Simulation summary

* antifluorite Li2S in Fm-3m, neutral S vacancy, 48-atom cell, S-rich: PET-OMat-S (machine-learned potential) ΔE_f 4.9 eV
* NaBH3 in P-1: PET-OMAD-S (machine-learned potential) average volume per atom 9 A^3/atom
* SrCa2N2 in P-3m1, (11-20) surface, 11.8 Å film: HSE theoretical bandgap energy 1.4 eV
* intermetallic Ca3Zn4(010) in Immm, 11.1 Å thin film: HSE average DOS within approximately ±0.2 eV of the Fermi level 0.543 states/eV per atom
* SrAgZnSi2 in I-4m2, Al substituting for Zn, 1 in 5: HSE (remark: doubtful: it includes the strain energy of another functional's geometry) energy of substitution -0.1 eV
* Ru2RhAl3 in P4/mmm, (110) surface, 8.4 Å film: HSE (remark: doubtful: it includes the strain energy of another functional's geometry) surface energy 2.5 J/m^2
* ordered Sn0.25Ge0.75 in Pmm2: EV93 theoretical bandgap energy 0.0 eV
* Hf2Zr4CN5 in Pmmm: N12 average DOS within approximately ±0.4 eV of the Fermi level 0.315 states/eV per atom
* cadmium tin telluride CdSn4Te5 in I4/mmm: PET-OMat-S (machine-learned potential) arithmetic mean of the Voigt and Reuss shear moduli 20.44 GPa, E_VRH 52.42 GPa, elastic constant C11 64.15 GPa, elastic constant C12 39.46 GPa, elastic constant C13 15.14 GPa, elastic constant C33 93.86 GPa
* B2 FeCo, iron-site silver, 1 out of 16: GGA-PBEsol energy of substitution 1.2 eV
* Cs2HgBr in Cmcm, (001) surface, 5.2 Å film: GGA-PBEsol average DOS within approximately ±0.2 eV of the Fermi level 0.509 states/eV per atom
* intermetallic BaSr4Ca8(110) in C2/m, 5.2 Å thin film: GGA-PBEsol average DOS within approximately ±0.2 eV of the Fermi level 1.419 states/eV per atom